{"formula": "indium gallium zinc oxide (InGaZnO4)", "sg": "P2/m", "case": "complex formed by a gallium vacancy and a hafnium substitutional on indium, Ga and Zn ordered in rows, charge -1, spin 1/2, on the In site with 6 O at a mean 2.19 Å, about C1 symmetry, nucleus: In with 6 O at 2.13 to 2.22 Å, 4.87 Å from the atom with the most spin", "xc": "PBEsol on HSE06 geometries", "¹¹⁵In nuclear quadrupole coupling constant [MHz]": 173, "Voronoi spin population of the atom [electrons]": 0.000}